When CdPbO₂ [P4mm] is calculated with rev-vdW-DF2, the energy of formation is -1.03 eV/atom.
We ran r2SCAN on CsRbPdBrCl₅ [Imm2] and found that its energy of formation is -1.40 eV/atom.
When Ti2N2ClBr [Pmm2] is calculated with LDA (remark: doubtful: it includes the strain energy of another functional's geometry), the energy of formation is -2.02 eV/atom.
When ordered Zr₀.₅Ti₀.₅Ga₀.₂₅Al₀.₇₅ [P2/m] is calculated with PBE, the energy of formation is -0.41 eV/atom.
When ordered Ga₀.₂₅Al₀.₇₅P₀.₂₅Sb₀.₂₅As₀.₅ [Pm] is calculated with PBEsol, the energy of formation is -0.31 eV/atom.
When Ge4O2SeTe [Pm] is calculated with rVV10, the energy of formation is -0.63 eV/atom.
When SnBiSbTe4 [R3m] is calculated with LAK (remark: doubtful: it includes the strain energy of another functional's geometry), the energy of formation is -0.10 eV/atom.
When ordered PbS₀.₂₅Se₀.₅Te₀.₂₅ [Cm] is calculated with MACE-MPA-0 (machine-learned potential) (remark: doubtful: it includes the strain energy of another functional's geometry), the energy of formation is -0.46 eV/atom.
We ran MACE-MPA-0 (machine-learned potential) on Sc₃Ga₂AlN₆ [Cm] and found that its energy of formation is -1.22 eV/atom.
We ran PBEsol on Ca4Al6O13 [I-43m] and found that its energy of formation is -3.07 eV/atom.
As measured, MnSe (cubic, Fm-3m) has a formation enthalpy of -155.6 kJ/mol (298 K). When MnSe [Fm-3m] is calculated with MACE-MPA-0 (machine-learned potential), the energy of formation is -0.38 eV/atom.
When Ta3CN2 [Amm2] is calculated with PBEsol, the energy of formation is -1.02 eV/atom.